According to HSE, Ga_Si near the Si3N4/GaN polar-face interfaces (GaN(0001)/a-Si3N4, Ga face, interface 1, 4.0 Å into a-Si3N4, site coordinated by 4 N) (remark: one site in one model; a metastable level; its rebonding leaves an atom further out short of a bond; involves a charge at which the stack's own anions bond to each other; this method missed its lab check) has an energy of the +1/0 transition level relative to the valence-band edge of GaN of 1.23 eV, a depth of the (+1/0) level below the GaN conduction band minimum of 1.98 eV, a +1/0 CTL referenced to the VBM of amorphous Si3N4 of 0.82 eV and an EC − Et (+1/0, a-Si3N4) of 3.63 eV.

According to HISS, a Ga-site vacancy close to the Al2SiO5/GaN(0001) interface (6.1 Å into GaN from interface 1, Ga-polarity (0001) face of GaN touching Al2SiO5, 4 bonds to N) (remark: one site in one model; the defect moves or rebonds away from this site; not converged with the cell's size; the same calculation in HSE06 missed its lab check) has an energy of the +4/+3 transition level relative to the valence-band edge of GaN of 0.52 eV and an energy of the +3/0 transition level relative to the valence-band edge of GaN of 1.10 eV.